Relaxed structures from a DFT study of a Ga vacancy near the interface of Al2O3 on As-terminated In0.5Ga0.5As(001)

They can include metastable forms and reference structures, such as a clean host or a free molecule. Learned potentials proposed many of the starting structures, and made any amorphous part.

A periodic cell (Al58As56Ga23H4In24O81, charge +2, net moment 1 μB), relaxed in r2SCAN:
246
Lattice="11.849 0 0 0 11.7451 0 -0.5169 -0.4714 31.2563" pbc="T T T"
As 8.058 7.811 0.115
As 7.91 2.06 0.249
As 4.083 4.756 0.233
As 10.611 4.833 0.414
As 1.143 0.712 0.456
H 5.176 5.793 0.454
As 0.602 6.534 0.511
As 9.526 9.741 0.579
In 4.838 9.114 1.068
In 11.726 2.764 1.643
In 5.681 3.013 1.648
Ga 8.345 -0.024 1.708
Ga 8.937 6.062 1.747
In 11.601 8.703 1.832
Ga 2.488 5.749 1.906
As 2.873 11.545 1.86
As 6.873 10.119 2.899
As 7.32 4.535 3.044
As 3.954 7.413 3.01
As 9.913 1.414 3.06
As 4.08 1.514 3.217
As 1.299 4.193 3.333
As 1.327 10.236 3.306
As 10.027 7.394 3.461
Ga 8.586 2.93 4.534
In 5.614 5.936 4.499
In 11.467 0.027 4.645
Ga 8.428 8.857 4.593
In 5.659 11.665 4.622
Ga 2.707 8.726 4.707
Ga 2.713 2.904 4.791
In 11.588 5.757 4.763
As 7.246 1.449 6.039
As 1.321 1.377 6.133
As 9.922 4.305 6.127
As 4.121 4.424 6.091
As 7.17 7.334 6.081
As 4.052 10.236 6.129
As 9.888 10.25 6.069
As 1.332 7.284 6.154
Ga 8.601 -0.007 7.548
Ga 8.562 5.839 7.537
Ga 2.677 -0.08 7.607
In 5.672 2.898 7.562
In 11.575 2.87 7.597
Ga 2.714 5.826 7.587
In 5.636 8.78 7.631
In 11.519 8.77 7.554
As 4.065 1.414 9.026
As 9.976 1.396 9.042
As 1.341 4.36 9.032
As 7.239 4.376 9.045
As 9.937 7.284 9.023
As 1.3 10.205 9.045
As 7.268 10.265 9.044
As 4.055 7.265 9.063
In 11.577 -0.061 10.526
In 5.668 -0.037 10.531
Ga 2.71 2.886 10.49
Ga 8.632 2.897 10.468
In 11.541 5.801 10.485
Ga 2.674 8.717 10.496
Ga 8.613 8.778 10.52
In 5.627 5.802 10.556
As 4.104 10.141 11.933
As 1.329 1.45 11.951
As 7.275 1.481 11.966
As 4.063 4.293 12.037
As 10.005 4.283 11.978
As 1.285 7.261 11.954
As 7.24 7.291 11.977
As 10.01 10.218 12.015
Ga 2.733 -0.08 13.27
Ga 8.66 0.036 13.403
Ga 2.613 5.767 13.405
Ga 8.603 5.765 13.36
In 11.615 2.866 13.525
In 5.682 8.727 13.535
In 11.592 8.711 13.499
In 5.738 2.896 13.554
As 4.101 1.26 14.798
As 1.418 10.29 14.805
As 3.96 7.186 14.868
As 9.916 7.168 14.853
As 7.353 10.326 14.851
As 10.022 1.416 15.032
As 1.311 4.36 15.038
As 7.294 4.469 15.029
Ga 2.798 2.755 16.247
Ga 8.712 8.808 16.265
Ga 2.83 8.875 16.268
In 5.621 -0.175 16.401
In 11.534 11.484 16.426
Ga 8.655 2.968 16.465
In 5.481 5.796 16.494
In 11.468 5.823 16.488
As 0.709 8.015 17.478
As 6.566 7.992 17.51
As 1.66 1.013 17.614
H 8.437 0.358 17.741
As 4.571 3.606 17.656
As 7.322 1.39 17.799
As 10.579 9.495 17.879
As 4.66 9.592 17.876
As 10.029 4.474 18.267
H 1.011 7.748 18.939
Al 3.07 3.946 19.414
O 9.653 -0.245 19.767
O 1.464 4.642 19.788
O 6.929 5.878 19.822
Al -0.112 3.742 19.911
Al 6.968 7.825 19.908
O 0.057 1.947 20.016
Al 8.682 5.683 19.989
Al 1.639 1.043 20.077
Al 7.506 1.731 20.244
O 6.994 9.601 20.191
O 4.559 0.298 20.321
O 2.835 2.417 20.441
O 8.832 7.463 20.392
Al 10.458 1.029 20.544
Al 8.391 10.646 20.539
O 9.185 2.307 20.581
O 3.881 5.119 20.573
Al 5.695 10.802 20.674
Al 4.507 1.896 20.831
O 6.096 2.74 20.757
Al 5.528 5.724 20.882
O 7.184 0.145 20.991
Al 2.196 5.8 21.07
O 5.51 7.496 21.081
O 1.241 -0.164 21.244
O 2.702 7.485 21.398
O 11.197 3.868 21.637
O 8.781 4.932 21.621
O 0.451 6.363 21.639
Al 9.914 8.21 21.657
O -0.229 8.878 21.815
O 9.195 9.832 21.889
Al 4.203 8.301 22.002
Al 9.392 3.311 22.066
O 4.809 10.012 22.056
O 10.604 0.678 22.315
O 6.277 5.101 22.42
Al 1.159 7.852 22.36
Al 0.733 10.385 22.368
O 4.37 2.634 22.53
Al 6.187 3.302 22.499
O 2.058 4.773 22.568
O 7.83 2.552 22.685
Al 0.243 4.978 22.694
Al 7.972 5.863 22.942
Al 2.761 3.255 22.98
O 9.348 7.129 22.989
O 2.048 9.389 23.003
Al 9.813 10.787 23.244
Al -0.365 1.785 23.397
O 1.283 2.434 23.386
Al 4.835 10.945 23.626
O 5.918 0.733 23.724
O 10.178 2.958 23.727
O 4.188 7.677 23.704
O -0.362 10.615 23.848
O 8.531 -0.023 24.002
Al 7.525 1.421 24.004
O 1.301 7.349 24.082
O 3.566 0.456 24.227
O 7.152 7.024 24.232
O 6.102 3.131 24.339
O 8.356 4.815 24.418
O -0.354 5.186 24.394
O 6.199 10.017 24.422
Al 4.676 1.873 24.503
Al 2.713 8.518 24.54
O 9.127 9.405 24.541
Al 8.88 7.682 24.624
O 3.268 3.227 24.744
Al 5.464 7.149 24.792
O 3.842 9.916 24.886
O 0.092 1.208 25.011
Al 10.01 4.263 24.95
Al 7.796 10.418 24.994
Al 6.705 4.589 25.134
Al 1.557 2.236 25.331
O 5.129 5.457 25.303
Al 0.779 6.26 25.344
Al -0.086 11.29 25.47
O 7.937 1.617 25.795
Al 3.054 11.319 25.787
Al 3.626 4.583 25.876
O 2.345 5.719 25.994
O 9.672 6.979 25.964
Al 5.404 9.795 26.039
O 1.381 10.504 26.063
O 4.988 1.868 26.309
O 5.447 8.036 26.331
O 2.552 8.22 26.314
O 2.49 1.154 26.423
O 0.954 3.445 26.387
O 10.333 -0.011 26.485
O 9.899 3.404 26.488
Al 9.559 1.613 26.615
O 7.208 10.184 26.634
Al 6.604 2.262 26.767
O 6.844 4.029 26.776
O 0.362 7.134 26.857
O 4.457 10.987 26.975
Al 1.141 9.008 27.146
Al 10.405 7.725 27.379
O 3.604 3.791 27.495
Al 2.271 6.789 27.547
O 11.209 9.356 27.455
Al 3.565 1.96 27.603
Al 5.29 7.526 28.043
Al 1.147 3.562 28.085
Al 10.741 10.97 28.099
O 3.958 6.374 28.246
O 8.683 8.352 28.234
Al 9.759 3.616 28.343
Al 7.838 9.911 28.268
O 6.943 1.906 28.417
O 9.41 1.852 28.392
Al 6.841 4.786 28.365
O 6.702 6.529 28.407
O 0.356 -0.131 28.624
O 1.646 5.316 28.651
O 1.912 8.33 28.692
Al 4.829 11.107 28.729
O 2.047 2.159 28.796
O -0.446 3.994 28.802
O 8.536 4.824 28.788
O 10.426 6.655 28.827
O 4.783 9.035 28.825
O 9.113 11.057 28.777
O 4.526 1.226 28.949
Al 3.8 4.76 29.025
Al 8.55 6.765 29.145
O 6.635 11.023 29.058
Al 8.035 0.712 29.225
O 5.529 4.016 29.27
Al -0.057 5.657 29.398
O 3.081 10.925 29.438
Al 1.698 0.484 29.512
Al 5.754 2.253 29.709
Al 3.178 9.142 29.653
H 9.545 9.541 30.458

A periodic cell (Al58As56Ga23H4In24O81, charge +2, net moment 1 μB), relaxed in r2SCAN:
246
Lattice="11.849 0 0 0 11.7451 0 -0.5169 -0.4714 31.2563" pbc="T T T"
As 8.004 7.788 0.148
As 4.101 4.712 0.224
As 7.926 2.067 0.264
As 10.598 4.814 0.301
As 0.611 6.502 0.274
As 1.041 0.75 0.374
H 5.202 5.736 0.467
As 9.495 9.715 0.584
In 5.207 8.896 1.02
In 11.682 2.804 1.613
Ga 8.357 -0.019 1.709
In 5.657 2.977 1.653
Ga 8.942 5.988 1.722
In 11.622 8.585 1.715
As 2.797 11.516 1.717
Ga 2.458 5.753 1.79
As 3.973 7.373 2.939
As 6.913 10.124 2.927
As 7.314 4.493 3.033
As 9.931 1.403 3.051
As 4.014 1.46 3.14
As 1.297 10.191 3.197
As 1.295 4.213 3.274
As 10.038 7.357 3.405
Ga 8.586 2.904 4.524
In 5.592 5.905 4.469
In 11.483 -0.023 4.6
Ga 2.717 8.719 4.613
Ga 8.456 8.827 4.568
In 5.603 11.656 4.592
Ga 2.697 2.888 4.726
In 11.586 5.739 4.737
As 7.225 1.421 6.005
As 7.168 7.306 6.041
As 9.897 10.225 6.046
As 1.315 1.358 6.087
As 9.921 4.287 6.106
As 4.107 4.389 6.057
As 1.346 7.278 6.096
As 4.03 10.206 6.097
Ga 8.589 -0.033 7.515
In 5.662 2.876 7.536
Ga 2.707 5.81 7.545
Ga 8.555 5.82 7.512
In 11.531 8.745 7.523
Ga 2.666 -0.095 7.574
In 11.571 2.842 7.567
In 5.632 8.755 7.591
As 4.056 1.393 9.005
As 9.963 1.376 9.014
As 1.333 4.344 9
As 7.229 4.357 9.022
As 4.047 7.247 9.033
As 9.936 7.268 8.996
As 1.294 10.191 9.024
As 7.256 10.243 9.017
Ga 8.623 2.879 10.448
In 5.661 -0.056 10.511
In 11.564 -0.078 10.503
Ga 2.701 2.873 10.466
In 5.617 5.786 10.533
In 11.535 5.781 10.463
Ga 2.67 8.702 10.475
Ga 8.607 8.761 10.494
As 1.316 1.438 11.931
As 1.276 7.245 11.937
As 4.095 10.129 11.921
As 7.265 1.465 11.953
As 4.051 4.28 12.019
As 9.993 4.269 11.963
As 7.231 7.276 11.956
As 9.999 10.203 11.998
Ga 2.721 -0.087 13.257
Ga 8.592 5.755 13.348
Ga 8.651 0.021 13.393
Ga 2.604 5.754 13.396
In 5.726 2.885 13.539
In 11.606 2.855 13.511
In 5.673 8.712 13.519
In 11.582 8.697 13.484
As 4.085 1.258 14.794
As 9.903 7.16 14.846
As 1.406 10.28 14.792
As 7.341 10.312 14.843
As 3.952 7.174 14.862
As 10.015 1.407 15.026
As 1.297 4.348 15.035
As 7.277 4.461 15.022
Ga 2.784 2.748 16.255
Ga 8.698 8.799 16.265
Ga 2.818 8.867 16.258
In 5.606 -0.185 16.386
In 11.532 11.477 16.423
Ga 8.642 2.96 16.455
In 5.472 5.791 16.5
In 11.452 5.815 16.487
As 0.697 8.009 17.474
As 6.55 7.99 17.528
As 1.653 1.007 17.633
H 8.417 0.35 17.729
As 4.537 3.613 17.683
As 7.305 1.384 17.788
As 10.567 9.491 17.878
As 4.643 9.592 17.872
As 10.01 4.484 18.283
H 1.004 7.744 18.935
Al 3.041 3.976 19.445
O 9.622 -0.235 19.773
O 1.434 4.668 19.822
Al -0.131 3.75 19.932
O 6.896 5.9 19.857
Al 6.93 7.834 19.938
O 0.048 1.952 20.025
Al 8.655 5.699 20.004
Al 1.632 1.047 20.1
Al 7.495 1.736 20.23
O 6.959 9.606 20.216
O 4.525 0.31 20.325
O 8.805 7.478 20.411
Al 10.435 1.043 20.537
O 2.815 2.442 20.483
Al 8.36 10.656 20.547
O 9.17 2.327 20.567
O 3.849 5.144 20.607
O 6.096 2.758 20.743
Al 5.655 10.807 20.68
Al 4.505 1.916 20.817
Al 5.497 5.743 20.921
O 7.15 0.156 20.984
Al 2.155 5.823 21.115
O 5.467 7.51 21.133
O 1.242 -0.172 21.263
O 2.645 7.497 21.485
O 8.767 4.943 21.633
O 11.193 3.851 21.668
O 0.408 6.365 21.716
Al 9.893 8.223 21.672
O -0.254 8.878 21.871
O 9.177 9.85 21.896
Al 9.374 3.317 22.065
Al 4.153 8.303 22.074
O 4.763 10.019 22.07
O 10.583 0.714 22.309
O 6.267 5.108 22.444
Al 0.724 10.381 22.385
O 4.393 2.636 22.528
Al 6.194 3.306 22.492
Al 1.099 7.831 22.494
O 2.04 4.775 22.596
O 7.825 2.545 22.676
Al 0.227 4.964 22.746
Al 2.775 3.257 22.955
Al 7.963 5.878 22.959
O 9.339 7.136 22.999
O 1.982 9.374 23.105
Al 9.804 10.816 23.239
Al -0.381 1.83 23.382
O 1.298 2.425 23.381
Al 4.83 10.944 23.632
O 5.937 0.721 23.749
O 10.142 2.973 23.732
O 4.123 7.692 23.78
O -0.37 10.688 23.847
O 8.527 -0.011 24.014
Al 7.531 1.444 24.027
O 3.583 0.469 24.195
O 1.201 7.334 24.238
O 6.131 3.12 24.339
O 7.15 7.052 24.254
O 8.348 4.834 24.436
O -0.351 5.135 24.449
O 6.171 9.992 24.423
Al 4.697 1.884 24.495
Al 8.894 7.696 24.632
O 9.119 9.421 24.551
O 3.293 3.263 24.721
Al 2.605 8.548 24.665
Al 5.449 7.163 24.807
O 3.813 9.924 24.932
O 0.035 1.325 25.04
Al 9.989 4.256 24.974
Al 7.768 10.421 24.974
Al 6.702 4.587 25.14
Al 1.564 2.312 25.305
O 5.148 5.464 25.308
Al -0.057 -0.364 25.439
Al 0.773 6.14 25.502
Al 3.07 -0.356 25.754
O 7.983 1.614 25.824
Al 3.635 4.607 25.885
O 9.751 6.992 25.939
O 2.463 5.855 26.027
O 1.413 10.661 26.035
Al 5.376 9.816 26.054
O 5.03 1.846 26.299
O 5.401 8.058 26.344
O 2.52 1.235 26.365
O 1.05 3.567 26.364
O 9.905 3.412 26.517
O 2.291 8.368 26.456
O 10.444 0.009 26.573
O 7.188 10.231 26.626
Al 9.607 1.627 26.655
Al 6.637 2.255 26.785
O 6.844 4.022 26.774
O 4.433 11.018 27
O 0.332 6.648 27.223
Al 10.369 7.706 27.408
O 11.266 9.249 27.434
O 3.645 3.779 27.484
Al 1.261 9.494 27.512
Al 3.609 1.963 27.576
Al 2.284 6.916 27.598
Al 1.201 3.546 28.09
Al 5.321 7.553 28.056
Al 10.797 10.856 28.103
O 8.635 8.382 28.199
O 3.971 6.448 28.286
Al 7.847 9.958 28.251
O 6.989 1.943 28.443
O 9.478 1.862 28.441
Al 9.774 3.65 28.401
Al 6.823 4.777 28.362
O 6.713 6.529 28.38
O 0.657 11.088 28.533
O 1.996 2.046 28.74
O -0.404 4.082 28.693
O 1.842 5.197 28.724
Al 4.879 11.133 28.745
O 8.508 4.824 28.793
O 4.882 9.078 28.84
O 9.178 11.057 28.782
O 4.552 1.252 28.941
O 10.297 6.697 28.878
O 1.994 8.399 28.856
Al 3.719 4.807 29.013
Al 0.018 5.814 28.999
Al 8.477 6.784 29.135
O 6.689 11.081 29.058
Al 8.087 0.741 29.254
O 5.51 4.041 29.273
Al 1.767 0.383 29.52
O 3.193 10.911 29.538
Al 5.765 2.292 29.717
Al 3.34 9.119 29.811
H 9.43 9.495 30.429

A periodic cell (Al58As56Ga23H4In24O81, charge +1), relaxed in r2SCAN:
246
Lattice="11.849 0 0 0 11.7451 0 -0.5169 -0.4714 31.2563" pbc="T T T"
As 8.013 7.793 0.136
As 7.919 2.074 0.236
As 4.101 4.713 0.196
As 10.607 4.817 0.286
As 0.619 6.504 0.256
As 1.054 0.764 0.36
H 5.199 5.741 0.434
As 9.504 9.721 0.57
In 5.21 8.903 1.008
In 11.69 2.811 1.608
In 5.662 2.988 1.636
Ga 8.362 -0.011 1.694
Ga 8.951 5.992 1.71
In 11.631 8.587 1.703
As 2.807 11.525 1.705
Ga 2.467 5.753 1.775
As 3.983 7.371 2.929
As 6.923 10.129 2.918
As 9.938 1.404 3.042
As 7.322 4.497 3.024
As 4.027 1.464 3.131
As 1.307 10.194 3.185
As 1.307 4.217 3.268
As 10.049 7.358 3.395
Ga 8.594 2.906 4.521
In 5.603 5.906 4.47
In 11.492 -0.023 4.598
Ga 2.727 8.72 4.608
Ga 8.468 8.827 4.567
In 5.615 11.659 4.59
Ga 2.708 2.887 4.724
In 11.597 5.743 4.737
As 7.237 1.422 6.004
As 7.182 7.305 6.042
As 9.912 10.222 6.046
As 1.33 1.353 6.087
As 9.933 4.285 6.103
As 4.121 4.383 6.057
As 1.359 7.28 6.095
As 4.042 10.204 6.091
Ga 8.603 -0.035 7.52
Ga 2.718 5.805 7.549
Ga 8.57 5.815 7.523
In 11.546 8.742 7.537
Ga 2.682 -0.102 7.586
In 11.585 2.839 7.57
In 5.675 2.871 7.55
In 5.644 8.755 7.595
As 4.076 1.382 9.018
As 9.98 1.371 9.015
As 1.345 4.338 9.001
As 7.247 4.351 9.033
As 4.061 7.242 9.031
As 9.954 7.258 9.007
As 1.313 10.182 9.037
As 7.27 10.241 9.018
In 5.688 -0.064 10.54
In 11.582 -0.078 10.519
Ga 2.712 2.865 10.479
Ga 8.645 2.87 10.468
In 5.63 5.787 10.543
In 11.552 5.768 10.488
Ga 2.686 8.681 10.498
Ga 8.621 8.759 10.506
As 1.33 1.435 11.945
As 4.116 10.111 11.931
As 7.304 1.453 11.976
As 4.064 4.279 12.02
As 10.015 4.253 11.989
As 1.298 7.217 11.961
As 7.247 7.271 11.966
As 10.014 10.198 12.003
Ga 2.74 -0.104 13.269
Ga 8.7 0.016 13.444
Ga 2.615 5.714 13.449
Ga 8.605 5.75 13.369
In 5.739 2.88 13.535
In 5.688 8.693 13.55
In 11.603 8.696 13.489
In -0.222 2.842 13.563
As 4.093 1.279 14.773
As 1.389 10.29 14.787
As 3.965 7.152 14.896
As 9.922 7.161 14.851
As 7.358 10.305 14.86
As 7.282 4.45 15.033
As 10.086 1.369 15.102
As 1.343 4.284 15.112
Ga 2.815 8.893 16.249
Ga 8.73 8.805 16.285
In 5.581 -0.177 16.364
Ga 2.745 2.561 16.402
Ga 8.666 2.945 16.444
In 11.482 5.809 16.476
In -0.124 -0.197 16.595
In 5.48 5.76 16.552
As 0.715 8.008 17.472
As 6.555 7.991 17.52
H 8.408 0.331 17.706
As 4.529 3.554 17.741
As 2.09 0.615 17.778
As 7.306 1.374 17.762
As 10.595 9.494 17.89
As 4.635 9.618 17.859
As 9.998 4.503 18.264
H 1.04 7.725 18.926
Al 3.017 3.976 19.469
O 9.611 -0.23 19.755
O 1.415 4.683 19.811
Al -0.154 3.759 19.908
O 6.885 5.904 19.853
Al 6.921 7.842 19.923
O 0.022 1.969 20.014
Al 8.644 5.706 19.987
Al 1.598 1.061 20.101
Al 7.496 1.74 20.193
O 6.947 9.613 20.208
O 4.53 0.349 20.332
O 8.791 7.483 20.408
Al 10.424 1.049 20.518
O 9.162 2.334 20.547
Al 8.349 10.662 20.529
O 3.836 5.164 20.606
O 2.774 2.508 20.673
O 6.127 2.791 20.722
Al 5.642 10.824 20.652
Al 4.525 1.963 20.776
Al 5.489 5.749 20.916
O 7.146 0.167 20.964
Al 2.139 5.84 21.107
O 5.46 7.516 21.127
O 1.197 -0.125 21.308
O 2.631 7.515 21.478
O 11.175 3.87 21.646
O 8.757 4.947 21.617
O 0.4 6.375 21.714
Al 9.88 8.235 21.66
O -0.269 8.889 21.873
O 9.162 9.861 21.886
Al 9.372 3.322 22.044
O 4.749 10.03 22.046
Al 4.145 8.314 22.055
O 10.541 0.714 22.297
O 6.266 5.118 22.442
Al 0.706 10.392 22.39
O 4.449 2.63 22.523
Al 6.215 3.313 22.477
Al 1.086 7.842 22.488
O 2.031 4.761 22.566
O 7.835 2.546 22.671
Al 0.227 4.959 22.727
Al 2.751 3.186 22.757
Al 7.963 5.885 22.941
O 9.328 7.145 22.989
O 1.965 9.385 23.103
Al 9.792 10.841 23.217
O 1.279 2.415 23.324
Al 11.458 1.819 23.356
Al 4.825 10.954 23.607
O 10.145 2.975 23.712
O 5.936 0.716 23.756
O 4.112 7.703 23.764
O -0.39 10.703 23.846
O 8.514 -0.007 24.012
Al 7.523 1.452 24.021
O 3.573 0.475 24.159
O 1.195 7.341 24.23
O 6.151 3.121 24.334
O 7.141 7.045 24.255
Al 4.68 1.906 24.443
O 8.354 4.842 24.417
O -0.356 5.143 24.429
O 6.159 9.981 24.398
O 9.106 9.421 24.544
O 3.267 3.255 24.642
Al 8.884 7.698 24.623
Al 2.598 8.556 24.649
Al 5.435 7.164 24.788
Al 9.99 4.257 24.948
O 3.803 9.935 24.914
O 0.04 1.346 25.02
Al 7.752 10.418 24.951
Al 6.7 4.608 25.111
Al 1.585 2.341 25.234
O 5.133 5.462 25.276
Al -0.056 -0.338 25.426
Al 0.775 6.132 25.481
Al 3.062 -0.338 25.723
O 7.982 1.625 25.815
Al 3.61 4.593 25.816
O 9.741 6.997 25.932
O 2.468 5.869 26.005
Al 5.361 9.821 26.028
O 1.408 10.675 26.023
O 2.51 1.253 26.327
O 5.017 1.864 26.264
O 1.061 3.591 26.314
O 5.386 8.062 26.326
O 2.291 8.382 26.442
O 9.905 3.422 26.498
O 10.448 0.028 26.563
Al 9.603 1.639 26.637
O 7.172 10.233 26.605
Al 6.625 2.278 26.747
O 6.845 4.045 26.75
O 4.424 11.03 26.977
O 0.332 6.653 27.204
O 3.634 3.789 27.441
Al 10.373 7.713 27.39
O 11.264 9.258 27.423
Al 3.605 1.974 27.533
Al 1.26 9.506 27.495
Al 2.286 6.926 27.573
Al 1.202 3.555 28.042
Al 5.316 7.563 28.038
Al 10.793 10.866 28.086
O 8.633 8.394 28.189
Al 7.839 9.968 28.227
Al 6.82 4.79 28.338
O 3.966 6.462 28.276
O 9.469 1.877 28.424
O 6.977 1.957 28.41
Al 9.771 3.663 28.376
O 6.71 6.543 28.367
O 0.652 11.098 28.522
O 1.987 2.056 28.706
O -0.403 4.089 28.66
O 1.841 5.201 28.696
Al 4.873 11.148 28.717
O 8.505 4.836 28.778
O 1.991 8.41 28.84
O 4.88 9.09 28.822
O 9.17 11.069 28.76
O 4.54 1.265 28.911
O 10.299 6.706 28.862
Al 3.714 4.811 28.973
Al 0.021 5.819 28.973
O 6.683 11.095 29.034
Al 8.477 6.795 29.118
Al 8.077 0.756 29.222
O 5.501 4.052 29.241
Al 1.767 0.398 29.495
O 3.191 10.922 29.519
Al 5.756 2.303 29.684
Al 3.339 9.13 29.791
H 9.438 9.499 30.415

A periodic cell (Al58As56Ga23H4In24O81, charge +1), relaxed in r2SCAN:
246
Lattice="11.849 0 0 0 11.7451 0 -0.5169 -0.4714 31.2563" pbc="T T T"
As 7.974 7.798 0.147
As 0.905 0.808 0.246
As 7.947 2.077 0.225
As 4.102 4.731 0.184
As 0.616 6.505 0.248
As 10.537 4.898 0.262
H 5.187 5.777 0.413
As 9.471 9.731 0.562
In 5.277 8.886 1.015
In 11.561 2.858 1.528
In 5.712 3.04 1.591
Ga 8.368 0.006 1.721
Ga 8.916 6.016 1.744
In 11.594 8.572 1.657
Ga 2.457 5.736 1.783
As 1.857 0.639 2.436
As 4.009 7.337 2.924
As 6.946 10.117 2.933
As 9.962 1.375 3.075
As 4.133 1.485 3.067
As 7.342 4.492 3.05
As 1.297 4.164 3.228
As 1.309 10.067 3.157
As 10.061 7.359 3.405
Ga 8.609 2.877 4.536
In 5.61 5.888 4.486
Ga 2.762 8.669 4.617
Ga 8.477 8.811 4.583
In 5.614 11.626 4.593
In 11.517 11.623 4.624
Ga 2.78 2.88 4.692
In 11.62 5.713 4.715
As 7.222 1.411 6.008
As 1.353 1.342 6.061
As 9.945 4.277 6.101
As 4.122 4.391 6.079
As 1.359 7.257 6.098
As 7.187 7.292 6.051
As 4.032 10.193 6.095
As 9.884 10.204 6.084
Ga 8.585 -0.039 7.539
Ga 8.578 5.803 7.527
In 11.547 8.725 7.542
Ga 2.671 -0.097 7.588
In 11.601 2.818 7.552
In 5.67 2.864 7.558
Ga 2.713 5.795 7.566
In 5.643 8.748 7.596
As 4.077 1.37 9.027
As 9.984 1.368 9.011
As 1.342 4.32 9.007
As 7.25 4.341 9.035
As 4.061 7.238 9.037
As 9.956 7.244 9.016
As 1.314 10.172 9.037
As 7.26 10.23 9.031
In 11.58 -0.089 10.515
Ga 2.712 2.853 10.484
Ga 8.65 2.863 10.469
In 5.632 5.778 10.544
In 11.553 5.753 10.493
Ga 2.687 8.675 10.504
Ga 8.621 8.748 10.511
In 5.684 -0.073 10.553
As 1.327 1.424 11.947
As 4.112 10.103 11.941
As 7.307 1.446 11.978
As 10.014 4.244 11.996
As 4.064 4.271 12.021
As 1.298 7.208 11.964
As 7.245 7.263 11.97
As 10.014 10.191 12.004
Ga 2.735 -0.112 13.276
Ga 8.7 0.009 13.447
Ga 8.604 5.742 13.372
In 5.74 2.874 13.535
Ga 2.616 5.707 13.451
In 11.602 8.688 13.489
In -0.222 2.832 13.566
In 5.687 8.685 13.555
As 4.092 1.274 14.775
As 1.384 10.282 14.792
As 3.963 7.144 14.902
As 9.921 7.156 14.852
As 7.357 10.298 14.862
As 7.28 4.443 15.036
As 10.086 1.361 15.106
As 1.342 4.277 15.113
Ga 8.729 8.8 16.288
Ga 2.812 8.886 16.254
In 5.579 -0.183 16.363
Ga 2.744 2.555 16.403
Ga 8.665 2.939 16.444
In 11.482 5.804 16.475
In -0.127 -0.205 16.6
In 5.48 5.753 16.556
As 0.712 8.002 17.476
As 6.552 7.988 17.521
H 8.405 0.326 17.707
As 4.528 3.547 17.746
As 2.088 0.61 17.78
As 7.303 1.369 17.761
As 10.591 9.487 17.895
As 4.633 9.615 17.862
As 9.994 4.502 18.263
H 1.034 7.718 18.931
Al 3.014 3.979 19.467
O 9.61 -0.23 19.753
O 1.413 4.685 19.809
Al -0.156 3.762 19.906
O 6.882 5.905 19.853
Al 6.918 7.843 19.922
O 0.02 1.972 20.012
Al 8.641 5.707 19.983
Al 1.596 1.063 20.1
Al 7.494 1.741 20.19
O 6.945 9.615 20.206
O 4.529 0.353 20.329
O 8.788 7.483 20.407
Al 10.422 1.05 20.515
O 9.16 2.336 20.545
Al 8.347 10.664 20.527
O 3.833 5.167 20.604
Al 5.639 10.827 20.648
O 2.77 2.511 20.675
O 6.127 2.794 20.719
Al 4.524 1.968 20.769
Al 5.487 5.752 20.915
O 7.144 0.169 20.962
Al 2.137 5.843 21.105
O 5.458 7.518 21.128
O 1.195 -0.121 21.308
O 2.629 7.518 21.476
O 11.173 3.873 21.643
O 8.756 4.949 21.614
O 0.398 6.378 21.714
Al 9.878 8.236 21.657
O -0.27 8.891 21.869
O 9.16 9.862 21.883
Al 9.37 3.324 22.041
O 4.746 10.034 22.043
Al 4.142 8.317 22.054
O 10.539 0.715 22.294
O 6.265 5.121 22.441
Al 0.704 10.394 22.387
O 4.449 2.633 22.518
Al 6.213 3.316 22.474
Al 1.084 7.845 22.485
O 2.031 4.764 22.564
O 7.833 2.549 22.669
Al 2.748 3.187 22.748
Al 0.227 4.96 22.725
Al 7.961 5.888 22.936
O 9.324 7.149 22.987
O 1.965 9.388 23.099
Al 9.791 10.842 23.213
O 1.275 2.42 23.32
Al 11.457 1.821 23.351
Al 4.823 10.958 23.603
O 10.144 2.977 23.708
O 5.934 0.719 23.752
O 4.109 7.709 23.764
O -0.393 10.702 23.843
O 8.512 -0.007 24.008
Al 7.522 1.453 24.015
O 3.57 0.478 24.157
O 1.189 7.35 24.23
O 6.147 3.126 24.33
O 7.138 7.045 24.257
Al 4.678 1.91 24.437
O 8.353 4.846 24.412
O -0.357 5.146 24.427
O 6.156 9.983 24.395
O 9.103 9.422 24.543
O 3.264 3.256 24.639
Al 8.882 7.699 24.622
Al 2.594 8.562 24.648
Al 5.431 7.171 24.789
Al 9.988 4.26 24.941
O 3.802 9.94 24.912
Al 7.75 10.42 24.947
O 0.041 1.345 25.013
Al 6.695 4.616 25.102
Al 1.585 2.343 25.231
O 5.126 5.468 25.272
Al -0.056 -0.338 25.42
Al 0.768 6.141 25.48
Al 3.06 -0.335 25.721
O 7.984 1.629 25.807
Al 3.605 4.597 25.809
O 9.741 7.002 25.932
O 2.459 5.869 26.002
Al 5.358 9.827 26.026
O 1.408 10.673 26.015
O 2.509 1.254 26.327
O 5.017 1.862 26.258
O 1.055 3.585 26.317
O 5.381 8.069 26.328
O 2.289 8.382 26.442
O 9.904 3.427 26.491
O 10.45 0.032 26.56
Al 9.605 1.642 26.628
O 7.168 10.24 26.602
Al 6.625 2.283 26.737
O 6.84 4.05 26.739
O 4.417 11.028 26.982
O 0.327 6.659 27.205
O 3.637 3.793 27.432
Al 10.37 7.718 27.391
O 11.263 9.262 27.426
Al 3.609 1.978 27.527
Al 1.26 9.508 27.492
Al 2.282 6.926 27.573
Al 1.196 3.555 28.044
Al 5.306 7.572 28.04
Al 10.797 10.873 28.084
O 8.624 8.398 28.189
Al 7.838 9.975 28.222
Al 6.813 4.797 28.325
O 3.961 6.465 28.273
O 9.47 1.883 28.414
O 6.98 1.96 28.399
Al 9.766 3.669 28.362
O 6.701 6.55 28.366
O 0.662 11.101 28.51
O 1.995 2.062 28.706
O -0.41 4.091 28.661
O 1.837 5.201 28.691
Al 4.874 11.151 28.721
O 8.499 4.844 28.758
O 1.993 8.419 28.843
O 4.872 9.093 28.836
O 9.171 11.073 28.751
O 4.544 1.27 28.907
O 10.29 6.712 28.864
Al 3.712 4.812 28.964
Al 0.014 5.823 28.974
O 6.683 11.098 29.032
Al 8.465 6.798 29.111
Al 8.085 0.764 29.214
O 5.502 4.054 29.233
Al 1.776 0.402 29.484
O 3.194 10.936 29.537
Al 5.764 2.307 29.676
Al 3.33 9.143 29.806
H 9.393 9.494 30.401
